Simulation summary

With PBEsol, we obtain for Sc4IrCo (P4/mmm) a calculated density of 6.295 g/cm^3, an average nearest-neighbor distance of 2.699 angstrom, a lattice parameter a of 3.086 angstrom, a unit cell dimension c of 11.94 angstrom and an average distance from the Ir site to its 8 nearest neighbors of 2.744 angstrom.

With r²SCAN, we obtain for MgWMn2B4 (Pmmm) a calculated density of 7.804 g/cm^3, an average nearest-neighbor distance of 1.999 angstrom, a lattice parameter a of 2.953 angstrom, a b-axis lattice constant of 2.976 angstrom, a unit cell dimension c of 8.747 angstrom and an average distance from the W site to its 12 nearest neighbors of 2.346 angstrom.

With r²SCAN, we obtain for In₄PN₂Sb (I4̄) a calculated density of 6.105 g/cm^3, an average nearest-neighbor distance of 2.322 angstrom, a lattice parameter a of 5.663 angstrom, a unit cell dimension c of 10.86 angstrom and an average distance from the N site to its 4 nearest neighbors of 2.209 angstrom.

With r²SCAN, we obtain for Hg₂Al₃ (P3̄m1) a calculated density of 7.665 g/cm^3, an average nearest-neighbor distance of 2.711 angstrom, a lattice parameter a of 4.314 angstrom, a unit cell dimension c of 6.480 angstrom and an average distance from the Hg site to its 8 nearest neighbors of 2.877 angstrom.

With PBEsol, we obtain for CaZn₇O₁₂ (Im3̄) a calculated density of 5.591 g/cm^3, an average nearest-neighbor distance of 1.955 angstrom, a lattice parameter a of 7.427 angstrom and an average first-shell bond length around the Zn site of 1.965 angstrom.

Calculations on ZnTiO3 (R-3) (R-3 order with 38% unlike pairs) with HSE06 yield a calculated density of 5.116 g/cm^3, an average nearest-neighbor distance of 1.884 angstrom, a lattice parameter a of 5.080 angstrom and a unit cell dimension c of 28.11 angstrom.

Calculations on cubic sodium niobate with PBEsol yield a calculated density of 4.435 g/cm^3, an average nearest-neighbor distance of 2.136 angstrom, a lattice parameter a of 3.944 angstrom and an average distance from the Nb site to its 6 nearest neighbors of 1.972 angstrom. Experimentally, it has a = 3.9 Å (perovskite (E2_1), indexed as cubic perovskite type). Experimentally, NaNbO3 (Pbcm) has a density of 4.57 g/cm³ (theoretical (X-ray) density).

Calculations on GeNbF6 (Fm-3m) with r²SCAN yield a calculated density of 3.111 g/cm^3, an average nearest-neighbor distance of 2.013 angstrom, a lattice parameter a of 8.420 angstrom and an average distance from the Ge site to its 6 nearest neighbors of 2.228 angstrom.

With r²SCAN, we obtain for Ti₃Nb₂Ru₃ (Cmmm) a calculated density of 8.508 g/cm^3, an average nearest-neighbor distance of 2.688 angstrom, a lattice parameter a of 6.275 angstrom, a b-axis lattice constant of 8.746 angstrom, a unit cell dimension c of 4.499 angstrom and an average first-shell bond length around the Ti site of 2.859 angstrom.

With PBEsol, we obtain for Ge₁₀SSeTe₈ (C2/m) a calculated density of 6.278 g/cm^3, an average nearest-neighbor distance of 2.839 angstrom, a lattice parameter a of 29.29 angstrom, a b-axis lattice constant of 4.117 angstrom, a unit cell dimension c of 8.233 angstrom and an angle β between the conventional lattice vectors a and c of 98.08 °.

With r²SCAN, we obtain for Y2C3 (I-43d) (+1.6% uniaxial strain along [001]) a calculated density of 5.022 g/cm^3, an average nearest-neighbor distance of 1.799 angstrom, a shortest C–neighbor distance in the first coordination shell of 1.330 angstrom, a longest center-to-vertex distance in the C coordination polyhedron of 1.338 angstrom and an average Poisson strain of -0.295 %. Measurements on Y2C3 (Pu2C3 type, I-43d) find a density of 5.09 g/cm³ (X-ray density; prepared at 70 kbar, 1300 C, X-ray diffraction).

Calculations on epsilon-plutonium with PBEsol (remark: not the ground state) yield a calculated density of 16.38 g/cm^3 and a lattice parameter a of 3.671 angstrom. Experimentally, Pu (Im-3m) has a density of 16.48 g/cm³ (ε, bcc, phase stable above 750 K) and a = 3.638 Å (bcc, high-temperature phase, above 750 K).

With r²SCAN+D3(BJ), we obtain for Pd2SnS6 (C2/m) a calculated density of 4.862 g/cm^3, an average nearest-neighbor distance of 2.403 angstrom, a lattice parameter a of 12.64 angstrom, a b-axis lattice constant of 3.582 angstrom, a unit cell dimension c of 8.068 angstrom and an angle β between the conventional lattice vectors a and c of 101.5 °.

With r²SCAN, we obtain for Pd2Ni (Pnma) (spins alternating (010) planes) a calculated density of 10.84 g/cm^3 and an average nearest-neighbor distance of 2.593 angstrom.

Calculations on LaZnGa (Ima2) with r²SCAN yield a calculated density of 6.731 g/cm^3, an average nearest-neighbor distance of 2.793 angstrom, a lattice parameter a of 4.635 angstrom, a b-axis lattice constant of 7.591 angstrom, a unit cell dimension c of 7.685 angstrom and a smallest separation between any gallium atom and another atom of 2.623 angstrom.

With r²SCAN+rVV10, we obtain for PdGeO₃ (C2/m) a calculated density of 6.262 g/cm^3, an average nearest-neighbor distance of 1.830 angstrom, a lattice parameter a of 12.34 angstrom, a b-axis lattice constant of 3.051 angstrom, a unit cell dimension c of 6.554 angstrom and an angle β between the conventional lattice vectors a and c of 102.5 °.

With r²SCAN, we obtain for ZrSiGe₂ (Pmm2) a calculated density of 4.264 g/cm^3, an average nearest-neighbor distance of 2.504 angstrom, a lattice parameter a of 4.135 angstrom, a b-axis lattice constant of 4.197 angstrom, a unit cell dimension c of 11.87 angstrom and an average distance from the Zr site to its 4 nearest neighbors of 2.655 angstrom.

With HSE06, we obtain for Ca₂LaInCu₂Se₆ (Pm) a calculated density of 5.238 g/cm^3, an average nearest-neighbor distance of 2.688 angstrom, a lattice parameter a of 8.466 angstrom, a b-axis lattice constant of 4.049 angstrom, a unit cell dimension c of 8.837 angstrom and an angle β between the conventional lattice vectors a and c of 102.0 °.

With PBEsol, we obtain for Ni₅IrGe₃ (Amm2) a calculated density of 10.82 g/cm^3, an average nearest-neighbor distance of 2.355 angstrom, a lattice parameter a of 2.821 angstrom, a b-axis lattice constant of 11.54 angstrom, a unit cell dimension c of 6.634 angstrom and an average distance from the Ir site to its 11 nearest neighbors of 2.629 angstrom.

With r²SCAN, we obtain for Pb₃SnS₄ (Cmmm) a calculated density of 6.891 g/cm^3, an average nearest-neighbor distance of 2.952 angstrom, a lattice parameter a of 8.398 angstrom, a b-axis lattice constant of 11.87 angstrom, a unit cell dimension c of 4.198 angstrom and an average distance from the S site to its 6 nearest neighbors of 2.969 angstrom.

Calculations on Pt₃AgRh₄ (P2/m) with PBEsol yield a calculated density of 15.79 g/cm^3, an average nearest-neighbor distance of 2.683 angstrom, a lattice parameter a of 5.481 angstrom, a b-axis lattice constant of 2.727 angstrom, a unit cell dimension c of 7.770 angstrom and an angle β between the conventional lattice vectors a and c of 90.18 °.

Calculations on PbHf₅C₃Ge₃ (P3m1) with r²SCAN yield a calculated density of 9.293 g/cm^3, an average nearest-neighbor distance of 2.347 angstrom, a lattice parameter a of 3.440 angstrom, a unit cell dimension c of 23.60 angstrom and an average first-shell bond length around the Hf site of 2.116 angstrom.

With PBEsol, we obtain for BaFeO₂H (P4/mmm) a calculated density of 6.522 g/cm^3, an average nearest-neighbor distance of 2.085 angstrom, a lattice parameter a of 3.885 angstrom, a unit cell dimension c of 3.816 angstrom and an average distance from the Fe site to its 6 nearest neighbors of 1.931 angstrom.

With rVV10, we obtain for C₂₀H₁₂F₂N₄O₄ (Cc) a calculated density of 1.653 g/cm^3, an average nearest-neighbor distance of 1.185 angstrom, a lattice parameter a of 10.16 angstrom, a b-axis lattice constant of 9.508 angstrom, a unit cell dimension c of 17.32 angstrom and an angle β between the conventional lattice vectors a and c of 99.88 °.

Calculations on GeBi₂Te₄ (R3m) (R3m ordering, 30% unlike pairs) with r²SCAN+rVV10 yield a calculated density of 7.266 g/cm^3, an average nearest-neighbor distance of 3.023 angstrom, a lattice parameter a of 4.327 angstrom and a unit cell dimension c of 84.66 angstrom. When GeBi2Te4 (hexagonal, R-3m) is measured, the density is 7.54 g/cm³.

Calculations on La₂Sc₄Bi₂S (Cm) with r²SCAN yield a calculated density of 6.156 g/cm^3, an average nearest-neighbor distance of 2.857 angstrom, a lattice parameter a of 12.43 angstrom, a b-axis lattice constant of 4.110 angstrom, a unit cell dimension c of 9.595 angstrom and an angle β between the conventional lattice vectors a and c of 92.36 °.

With PBEsol, we obtain for Cs₂SO₃ (P3̄m1) a calculated density of 4.158 g/cm^3, an average nearest-neighbor distance of 2.070 angstrom, a lattice parameter a of 6.405 angstrom, a unit cell dimension c of 7.776 angstrom and an average distance from the S site to its 3 nearest neighbors of 1.540 angstrom.

With r²SCAN, we obtain for Pd4Ag3Al (I4/mmm) a calculated density of 10.35 g/cm^3, an average nearest-neighbor distance of 2.702 angstrom, a lattice parameter a of 4.227 angstrom, a unit cell dimension c of 13.94 angstrom and an average distance from the Ag site to its 14 nearest neighbors of 2.932 angstrom.

Calculations on Cs2NaLi2Br5 (P1) (Cm order) with PBEsol yield a calculated density of 3.582 g/cm^3 and an average nearest-neighbor distance of 2.821 angstrom.

Calculations on CuTaF₆ (P4₂/mcm) with r²SCAN yield a calculated density of 5.908 g/cm^3, an average nearest-neighbor distance of 1.944 angstrom, a lattice parameter a of 4.742 angstrom, a unit cell dimension c of 8.961 angstrom and an average distance from the Cu site to its 4 nearest neighbors of 2.168 angstrom.

Calculations on C15 LaNi₂ with PBEsol yield a calculated density of 8.996 g/cm^3, an average nearest-neighbor distance of 2.705 angstrom, a lattice parameter a of 7.233 angstrom and an average distance from the La site to its 16 nearest neighbors of 3.032 angstrom. Measurements on it find a = 7.34 Å (C15).

With PBEsol, we obtain for NaGaCl₃Br (P1) a calculated density of 2.598 g/cm^3, a lattice parameter a of 6.049 angstrom, a b-axis lattice constant of 6.072 angstrom, a unit cell dimension c of 6.126 angstrom and an average distance from the Na site to its 4 nearest neighbors of 2.893 angstrom.